Computed values

## the gas-phase reaction SiCl3OCH(CH2N(CH3)2)(CH3) → CH3N(CH2)CH3 + SiCl3OCHCH3
a collision-limit estimate on r²SCAN-D4//PBE0-D3(BJ) with Lindemann falloff results
remark: not checked against measurements
log k upper limit (base 10, k in s⁻¹) at 300 °C and 100 Pa N2: -5.7

## gas-phase reaction Al(CH3CH(CH2)CH3)Br2 → Al(CH3CH(CH2)CH3)Br + Br
a collision-limit estimate on PBE0-D3(BJ) with Lindemann falloff results
remark: not checked against measurements
log k upper limit (base 10, k in s⁻¹) at 300 °C and 100 Pa N2: -20.8

## the gas-phase reaction NiCp(NO) → NiCp + NO
a collision-limit estimate on ωB97M(2)//PBE0-D3(BJ) with Lindemann falloff results
remark: not checked against measurements
log k upper limit (base 10, k in s⁻¹) at 300 °C and 100 Pa N2: -11.3

## gas-phase reaction SiF3N(CH3)2 → SiF3NCH3 + CH3
a collision-limit estimate on ωB97M(2)//PBE0-D3(BJ) with Lindemann falloff results
remark: not checked against measurements
log k upper limit (base 10, k in s⁻¹) at 300 °C and 100 Pa N2: -15.0

## the gas-phase reaction Al(N(CH3)2)2(CH3) → Al(N(CH3)2)(CH3N)(CH3) + CH3
a collision-limit estimate on r²SCAN-D4//PBE0-D3(BJ) with Lindemann falloff results
remark: not checked against measurements
log k upper limit (base 10, k in s⁻¹) at 300 °C and 100 Pa N2: -9.5

## gas-phase reaction WF5 → WF4 + F
a collision-limit estimate on PBE0-D3(BJ) with Lindemann falloff results
remark: not checked against measurements
log k upper limit (base 10, k in s⁻¹) at 300 °C and 100 Pa N2: -25.1

## gas-phase reaction vtms → Si(CH3)3 + CH2CH, vtms: vinyltrimethylsilane, SiC5H12
a collision-limit estimate on ωB97M(2)//PBE0-D3(BJ) with Lindemann falloff results
remark: not checked against measurements
log k upper limit (base 10, k in s⁻¹) at 300 °C and 100 Pa N2: -19.6

## gas-phase reaction MoOI2 → MoOI + I
a collision-limit estimate on r²SCAN-D4//PBE0-D3(BJ) with Lindemann falloff results
remark: not checked against measurements
log k upper limit (base 10, k in s⁻¹) at 300 °C and 100 Pa N2: -14.6